| crystal | case | functional | remark | result |
|---|---|---|---|---|
| SiH<sub>3</sub>SiHSiH<sub>3</sub>(ads) → SiH<sub>3</sub>SiH(ads) + SiH<sub>3</sub>(ads) on δ-Ni<sub>2</sub>Si(100) with Ni termination, axes b < a < c | - | harmonic transition-state theory on rev-vdW-DF2 | this method missed its lab check on barriers; a bond is so stretched that an adsorbate may be little more than its pieces; the barrier may be too low, as DFT didn't follow the whole path; only an estimate, as no saddle converged | log10 of the rate constant of the forward reaction in s⁻¹ at 200 °C 7.2; log10 of the rate constant of the forward reaction in s⁻¹ at 300 °C 8.2; log10 of the rate constant of the forward reaction in s⁻¹ at 400 °C 8.9 |
| hydrogen loss from adsorbed CH<sub>3</sub>O (CH<sub>3</sub>O* → HCHO* + H*) on the Ni/Si-terminated NiSi(010) slab with bulk axes b < a < c | - | harmonic transition-state theory on r2SCAN+rVV10//rev-vdW-DF2 | the same calculation in rev-vdW-DF2 missed its lab check on barriers | log10 of the rate constant of the forward reaction in s⁻¹ at 200 °C 0.5; log10 of the rate constant of the forward reaction in s⁻¹ at 300 °C 2.4; log10 of the rate constant of the forward reaction in s⁻¹ at 400 °C 3.8; base-10 logarithm of the per-site reverse rate constant in s⁻¹ at 300 °C and unit coverages -1.7 |
| surface reaction CH<sub>3</sub>C(CH)CHC(CH<sub>2</sub>)CH<sub>2</sub>_ads → CH<sub>3</sub>C(C)CHC(CH<sub>2</sub>)CH<sub>2</sub>_ads + H_ads on single-crystal Ru(10-15) | - | harmonic transition-state theory on optB88-vdW//rev-vdW-DF2 | the same calculation in rev-vdW-DF2 missed its lab check on barriers | log10 of the rate constant of the forward reaction in s⁻¹ at 200 °C 10.0; log10 of the rate constant of the forward reaction in s⁻¹ at 300 °C 10.6; log10 of the rate constant of the forward reaction in s⁻¹ at 400 °C 11.0; base-10 logarithm of the per-site reverse rate constant in s⁻¹ at 300 °C and unit coverages 4.7 |
| the reaction Ta(CH3)2Cl* → Ta(CH3)Cl* + CH3* on Al-terminated Al3Ta(110) | - | harmonic transition-state theory on rev-vdW-DF2 | this method missed its lab check on barriers; the saddle is mainly another motion than the bond's breaking | log10 of the rate constant of the forward reaction in s⁻¹ at 200 °C 7.6; log10 of the rate constant of the forward reaction in s⁻¹ at 300 °C 8.7; log10 of the rate constant of the forward reaction in s⁻¹ at 400 °C 9.4; base-10 logarithm of the per-site reverse rate constant in s⁻¹ at 300 °C and unit coverages 7.7 |
| surface reaction SiCl(CH<sub>3</sub>)<sub>3</sub>_ads → Si(CH<sub>3</sub>)<sub>3</sub>_ads + Cl_ads on single-crystal Ir(111) | - | harmonic transition-state theory on r2SCAN+rVV10//rev-vdW-DF2 | the same calculation in rev-vdW-DF2 missed its lab check on barriers | log10 of the rate constant of the forward reaction in s⁻¹ at 200 °C 3.2; log10 of the rate constant of the forward reaction in s⁻¹ at 300 °C 4.7; log10 of the rate constant of the forward reaction in s⁻¹ at 400 °C 5.8; base-10 logarithm of the per-site reverse rate constant in s⁻¹ at 300 °C and unit coverages -2.2; log10 of the reactive uptake coefficient per gas-surface collision at T = 300 °C -4.4 |
| the reaction HCOOH* + Cl* → HCOO* + HCl* on Mo(321) | - | harmonic transition-state theory on rev-vdW-DF2 | this method missed its lab check on barriers | log10 of the forward rate constant in s⁻¹ at 200 °C, per site at unit coverages -1.6; log10 of the forward rate constant in s⁻¹ at 300 °C, per site at unit coverages 1.0; log10 of the forward rate constant in s⁻¹ at 400 °C, per site at unit coverages 2.8; base-10 logarithm of the per-site reverse rate constant in s⁻¹ at 300 °C and unit coverages 11.2 |
| SiN* → N* + Si* on Al/Ni-terminated NiAl(110) | - | harmonic transition-state theory on r2SCAN+rVV10//rev-vdW-DF2 | the same calculation in rev-vdW-DF2 missed its lab check on barriers | log10 of the rate constant of the forward reaction in s⁻¹ at 200 °C 2.0; log10 of the rate constant of the forward reaction in s⁻¹ at 300 °C 3.9; log10 of the rate constant of the forward reaction in s⁻¹ at 400 °C 5.3; base-10 logarithm of the per-site reverse rate constant in s⁻¹ at 300 °C and unit coverages 6.6 |
| reaction tmeda* → CH3N(CH3)CH2CHN(CH3)CH3* + H* on Co(0001) | tmeda: tetramethylethylenediamine | harmonic transition-state theory on optB88-vdW//rev-vdW-DF2 | the same calculation in rev-vdW-DF2 missed its lab check on barriers | log10 of the rate constant of the forward reaction in s⁻¹ at 200 °C 8.1; log10 of the rate constant of the forward reaction in s⁻¹ at 300 °C 9.1; log10 of the rate constant of the forward reaction in s⁻¹ at 400 °C 9.9; base-10 logarithm of the per-site reverse rate constant in s⁻¹ at 300 °C and unit coverages 7.1; log10 of the reactive uptake coefficient per gas-surface collision at T = 300 °C 0.0 |
| reaction Al(CH3)2(Cp)* → Al(CH3)2* + (Cp)* on Al-terminated γ-TiAl(110) | - | harmonic transition-state theory on RPBE//rev-vdW-DF2 | only an estimate, as no saddle converged; further bonds break past the saddle; the reactant is unbound in this method, so this means little | log10 of the rate constant of the forward reaction in s⁻¹ at 200 °C 8.8; log10 of the rate constant of the forward reaction in s⁻¹ at 300 °C 9.5; log10 of the rate constant of the forward reaction in s⁻¹ at 400 °C 10.0 |
| the reaction Hacac* → acac* + H* on Si-terminated PtSi(011) (axes b < a < c) | Hacac: acetylacetone (enol), acac: acetylacetonate | harmonic transition-state theory on RPBE//rev-vdW-DF2 | - | log10 of the rate constant of the forward reaction in s⁻¹ at 200 °C 6.0; log10 of the rate constant of the forward reaction in s⁻¹ at 300 °C 7.4; log10 of the rate constant of the forward reaction in s⁻¹ at 400 °C 8.4; base-10 logarithm of the per-site reverse rate constant in s⁻¹ at 300 °C and unit coverages -0.6; log10 of the reactive uptake coefficient per gas-surface collision at T = 300 °C -5.2 |
| surface reaction C<sub>2</sub>H<sub>5</sub>_ads → C<sub>2</sub>H<sub>4</sub>_ads + H_ads on single-crystal Ni(111) | - | harmonic transition-state theory on RPBE//rev-vdW-DF2 | - | log10 of the rate constant of the forward reaction in s⁻¹ at 200 °C 9.6; log10 of the rate constant of the forward reaction in s⁻¹ at 300 °C 10.1; log10 of the rate constant of the forward reaction in s⁻¹ at 400 °C 10.5; base-10 logarithm of the per-site reverse rate constant in s⁻¹ at 300 °C and unit coverages 8.2 |
| splitting of chemisorbed CH<sub>2</sub>CH into adsorbed C<sub>2</sub>H<sub>2</sub> and a hydrogen adatom on Al-terminated θ-CuAl<sub>2</sub>(001) | - | harmonic transition-state theory on RPBE//rev-vdW-DF2 | - | log10 of the rate constant of the forward reaction in s⁻¹ at 200 °C 1.3; log10 of the rate constant of the forward reaction in s⁻¹ at 300 °C 3.4; log10 of the rate constant of the forward reaction in s⁻¹ at 400 °C 4.9; base-10 logarithm of the per-site reverse rate constant in s⁻¹ at 300 °C and unit coverages 9.2 |
| reaction cyclo[CCHCHCHCH]* → CHCHCHCHC* on Si-terminated TiSi(210) (axes b < c < a) | - | harmonic transition-state theory on r2SCAN+rVV10//rev-vdW-DF2 | the same calculation in rev-vdW-DF2 missed its lab check on barriers; a much lower path may exist | log10 of the rate constant of the forward reaction in s⁻¹ at 200 °C -4.6; log10 of the rate constant of the forward reaction in s⁻¹ at 300 °C -1.4; log10 of the rate constant of the forward reaction in s⁻¹ at 400 °C 0.8; log10 of the reverse rate constant in s⁻¹ at 300 °C 0.3 |
| SiClI<sub>2</sub>* → SiClI* + I* on the Si-terminated C54-TiSi<sub>2</sub>(111) surface | - | harmonic transition-state theory on optB88-vdW//rev-vdW-DF2 | the same calculation in rev-vdW-DF2 missed its lab check on barriers | log10 of the rate constant of the forward reaction in s⁻¹ at 200 °C 11.4; log10 of the rate constant of the forward reaction in s⁻¹ at 300 °C 11.6; log10 of the rate constant of the forward reaction in s⁻¹ at 400 °C 11.7; base-10 logarithm of the per-site reverse rate constant in s⁻¹ at 300 °C and unit coverages 10.1 |
| reaction Sc(Me-amd)3* + H* → Sc(Me-amd)2* + HMe-amd* on Al/Sc-terminated Al3Sc(111) | HMe-amd: N,N'-dimethylacetamidine, Me-amd: N,N'-dimethylacetamidinate | harmonic transition-state theory on RPBE//rev-vdW-DF2 | the saddle is only one stage's, and another may be higher; DFT didn't follow the whole path | log10 of the forward rate constant in s⁻¹ at 200 °C, per site at unit coverages 0.4; log10 of the forward rate constant in s⁻¹ at 300 °C, per site at unit coverages 2.7; log10 of the forward rate constant in s⁻¹ at 400 °C, per site at unit coverages 4.3; base-10 logarithm of the per-site reverse rate constant in s⁻¹ at 300 °C and unit coverages 3.5 |
| *WHO2Cl → *WO2Cl + *H over W(110) | - | harmonic transition-state theory on RPBE//rev-vdW-DF2 | - | log10 of the rate constant of the forward reaction in s⁻¹ at 200 °C 13.0; log10 of the rate constant of the forward reaction in s⁻¹ at 300 °C 13.1; log10 of the rate constant of the forward reaction in s⁻¹ at 400 °C 13.1; base-10 logarithm of the per-site reverse rate constant in s⁻¹ at 300 °C and unit coverages 7.5 |
| surface reaction HCN_ads → CN_ads + H_ads on single-crystal Rh(111) | - | harmonic transition-state theory on r2SCAN+rVV10//rev-vdW-DF2 | the same calculation in rev-vdW-DF2 missed its lab check on barriers; the slab's lower magnetic state isn't used | log10 of the rate constant of the forward reaction in s⁻¹ at 200 °C 6.9; log10 of the rate constant of the forward reaction in s⁻¹ at 300 °C 8.2; log10 of the rate constant of the forward reaction in s⁻¹ at 400 °C 9.1; base-10 logarithm of the per-site reverse rate constant in s⁻¹ at 300 °C and unit coverages 5.6; log10 of the reactive uptake coefficient per gas-surface collision at T = 300 °C 0.0 |
| reaction Co(cyclo[C(CHCH3)CHCHCHCH])(EtCp)* → Co(EtCp)* + cyclo[C(CHCH3)CHCHCHCH]* on Al/Co-terminated CoAl(110) | - | harmonic transition-state theory on RPBE//rev-vdW-DF2 | no saddle, as the path falls straight to the products | log10 of the rate constant of the forward reaction in s⁻¹ at 200 °C 13.0; log10 of the rate constant of the forward reaction in s⁻¹ at 300 °C 13.1; log10 of the rate constant of the forward reaction in s⁻¹ at 400 °C 13.1; base-10 logarithm of the per-site reverse rate constant in s⁻¹ at 300 °C and unit coverages -3.8 |
| dissociation of adsorbed SiH<sub>3</sub>F into SiH<sub>3</sub>* and F* on Si-terminated CoSi<sub>2</sub>(111) | - | harmonic transition-state theory on rev-vdW-DF2 | this method missed its lab check on barriers | log10 of the rate constant of the forward reaction in s⁻¹ at 200 °C 3.7; log10 of the rate constant of the forward reaction in s⁻¹ at 300 °C 5.2; log10 of the rate constant of the forward reaction in s⁻¹ at 400 °C 6.2; base-10 logarithm of the per-site reverse rate constant in s⁻¹ at 300 °C and unit coverages 0.9; log10 of the reactive uptake coefficient per gas-surface collision at T = 300 °C -7.6 |
| dissociation of adsorbed CH<sub>3</sub>CH<sub>2</sub>CH<sub>3</sub> into CH<sub>3</sub>CHCH<sub>3</sub>* and H* on Al-terminated Al<sub>3</sub>Ti(110) | - | harmonic transition-state theory on optB88-vdW//rev-vdW-DF2 | the same calculation in rev-vdW-DF2 missed its lab check on barriers | log10 of the rate constant of the forward reaction in s⁻¹ at 200 °C -3.4; log10 of the rate constant of the forward reaction in s⁻¹ at 300 °C -0.7; log10 of the rate constant of the forward reaction in s⁻¹ at 400 °C 1.2; base-10 logarithm of the per-site reverse rate constant in s⁻¹ at 300 °C and unit coverages 4.3; log10 of the reactive uptake coefficient per gas-surface collision at T = 300 °C -12.9 |
| the reaction AlH(CH3)Cl* → Al(CH3)Cl* + H* on Al/Ir-terminated IrAl(110) | - | harmonic transition-state theory on RPBE//rev-vdW-DF2 | a bond is so stretched that an adsorbate may be little more than its pieces; no saddle was found on the path | log10 of the rate constant of the forward reaction in s⁻¹ at 200 °C 11.5; log10 of the rate constant of the forward reaction in s⁻¹ at 300 °C 11.9; log10 of the rate constant of the forward reaction in s⁻¹ at 400 °C 12.2 |
| Ta(CH<sub>3</sub>)<sub>3</sub>Cl<sub>2</sub>(ads) → Ta(CH<sub>2</sub>)(CH<sub>3</sub>)<sub>2</sub>Cl<sub>2</sub>(ads) + H(ads) on ε-TaN(10-11) (N termination) | - | harmonic transition-state theory on RPBE//rev-vdW-DF2 | it probably has a faster way to split | log10 of the rate constant of the forward reaction in s⁻¹ at 200 °C 9.8; log10 of the rate constant of the forward reaction in s⁻¹ at 300 °C 10.4; log10 of the rate constant of the forward reaction in s⁻¹ at 400 °C 10.8; base-10 logarithm of the per-site reverse rate constant in s⁻¹ at 300 °C and unit coverages 0.3; log10 of the reactive uptake coefficient per gas-surface collision at T = 300 °C 0.0 |
| dissociation of adsorbed CH<sub>2</sub>NCH into adsorbed CH<sub>2</sub>N and CH on the Si-terminated TaSi<sub>2</sub>(10-12) surface | - | harmonic transition-state theory on rev-vdW-DF2 | this method missed its lab check on barriers; the surface itself rearranges; the barrier may be far too high, as the path may not begin at the reactant's lowest pose | log10 of the rate constant of the forward reaction in s⁻¹ at 200 °C 3.0; log10 of the rate constant of the forward reaction in s⁻¹ at 300 °C 4.8; log10 of the rate constant of the forward reaction in s⁻¹ at 400 °C 6.1; base-10 logarithm of the per-site reverse rate constant in s⁻¹ at 300 °C and unit coverages -2.0 |
| SiCl<sub>3</sub>I* dissociation to SiCl<sub>3</sub>* + I* over the hexagonal MoSi<sub>2</sub>(10-11) surface with Si termination | - | harmonic transition-state theory on r2SCAN+rVV10//rev-vdW-DF2 | the same calculation in rev-vdW-DF2 missed its lab check on barriers | log10 of the rate constant of the forward reaction in s⁻¹ at 200 °C 8.4; log10 of the rate constant of the forward reaction in s⁻¹ at 300 °C 9.1; log10 of the rate constant of the forward reaction in s⁻¹ at 400 °C 9.7; log10 of the reactive uptake coefficient per gas-surface collision at T = 300 °C -3.2 |
| SiClI<sub>2</sub>(ads) → SiI<sub>2</sub>(ads) + Cl(ads) on Si-terminated IrSi(011) (axes b < a < c) | - | harmonic transition-state theory on optB88-vdW//rev-vdW-DF2 | the same calculation in rev-vdW-DF2 missed its lab check on barriers; the saddle has no imaginary mode on a rigid slab | log10 of the rate constant of the forward reaction in s⁻¹ at 200 °C 11.4; log10 of the rate constant of the forward reaction in s⁻¹ at 300 °C 11.6; log10 of the rate constant of the forward reaction in s⁻¹ at 400 °C 11.8; base-10 logarithm of the per-site reverse rate constant in s⁻¹ at 300 °C and unit coverages 5.9 |
| the reaction (CH3)2NNH2* → N(CH3)2* + NH2* on Hf/N-terminated HfN(100) | - | harmonic transition-state theory on r2SCAN+rVV10//rev-vdW-DF2 | the same calculation in rev-vdW-DF2 missed its lab check on barriers; the program warned about an electronic state | log10 of the rate constant of the forward reaction in s⁻¹ at 200 °C 11.1; log10 of the rate constant of the forward reaction in s⁻¹ at 300 °C 11.5; log10 of the rate constant of the forward reaction in s⁻¹ at 400 °C 11.8; base-10 logarithm of the per-site reverse rate constant in s⁻¹ at 300 °C and unit coverages -16.5; log10 of the reactive uptake coefficient per gas-surface collision at T = 300 °C 0.0 |
| formation of cyclo[C(CH<sub>2</sub>)CCCHCH]* and H* from cyclo[C(CH<sub>2</sub>)CCHCHCH]* on the Sc/Si-terminated ScSi(010) slab (bulk axes c < a < b) | - | harmonic transition-state theory on RPBE//rev-vdW-DF2 | - | log10 of the rate constant of the forward reaction in s⁻¹ at 200 °C -2.9; log10 of the rate constant of the forward reaction in s⁻¹ at 300 °C -0.1; log10 of the rate constant of the forward reaction in s⁻¹ at 400 °C 1.9; base-10 logarithm of the per-site reverse rate constant in s⁻¹ at 300 °C and unit coverages 2.3 |
| decomposition RhF* → Rh* + F* on the Si-terminated RhSi(011) slab (MnP prototype, axes b < a < c) | - | harmonic transition-state theory on rev-vdW-DF2 | this method missed its lab check on barriers; a bond is so stretched that an adsorbate may be little more than its pieces | log10 of the rate constant of the forward reaction in s⁻¹ at 200 °C 10.0; log10 of the rate constant of the forward reaction in s⁻¹ at 300 °C 10.4; log10 of the rate constant of the forward reaction in s⁻¹ at 400 °C 10.7 |
| Mo(NH<sub>3</sub>)Cl<sub>3</sub>(ad) → Mo(HCl)(NH<sub>2</sub>)Cl<sub>2</sub>(ad) step on the Mo/N termination of β-Mo<sub>2</sub>N(001) | - | harmonic transition-state theory on r2SCAN+rVV10//rev-vdW-DF2 | the same calculation in rev-vdW-DF2 missed its lab check on barriers; the surface itself rearranges; the barrier may be far too high, as the path may not begin at the reactant's lowest pose; only an estimate, as no saddle converged | log10 of the rate constant of the forward reaction in s⁻¹ at 200 °C -3.0; log10 of the rate constant of the forward reaction in s⁻¹ at 300 °C -0.1; log10 of the rate constant of the forward reaction in s⁻¹ at 400 °C 1.9; log10 of the reverse rate constant in s⁻¹ at 300 °C 10.7 |
| the reaction Ru(Me-amd)* → Ru(CH3NC(CH3)NCH2)* + H* on Al-terminated RuAl(100) | Me-amd: N,N'-dimethylacetamidinate | harmonic transition-state theory on rev-vdW-DF2 | this method missed its lab check on barriers; the barrier may be too low, as DFT didn't follow the whole path | log10 of the rate constant of the forward reaction in s⁻¹ at 200 °C 4.8; log10 of the rate constant of the forward reaction in s⁻¹ at 300 °C 6.3; log10 of the rate constant of the forward reaction in s⁻¹ at 400 °C 7.4; base-10 logarithm of the per-site reverse rate constant in s⁻¹ at 300 °C and unit coverages 1.6 |
| dissociation of adsorbed SiF<sub>2</sub>I<sub>2</sub> into adsorbed SiF<sub>2</sub>I and I on the Co/Si-terminated CoSi(100) surface | - | harmonic transition-state theory on RPBE//rev-vdW-DF2 | - | log10 of the rate constant of the forward reaction in s⁻¹ at 200 °C 11.4; log10 of the rate constant of the forward reaction in s⁻¹ at 300 °C 11.6; log10 of the rate constant of the forward reaction in s⁻¹ at 400 °C 11.8; base-10 logarithm of the per-site reverse rate constant in s⁻¹ at 300 °C and unit coverages -1.7; log10 of the reactive uptake coefficient per gas-surface collision at T = 300 °C -4.6 |
| the reaction I2* → 2 I* on Si-terminated NbSi2(10-12) | - | harmonic transition-state theory on r2SCAN+rVV10//rev-vdW-DF2 | the same calculation in rev-vdW-DF2 missed its lab check on barriers; the saddle is mainly another motion than the bond's breaking | log10 of the rate constant of the forward reaction in s⁻¹ at 200 °C 11.7; log10 of the rate constant of the forward reaction in s⁻¹ at 300 °C 11.8; log10 of the rate constant of the forward reaction in s⁻¹ at 400 °C 11.8; base-10 logarithm of the per-site reverse rate constant in s⁻¹ at 300 °C and unit coverages -13.7; log10 of the reactive uptake coefficient per gas-surface collision at T = 300 °C 0.0 |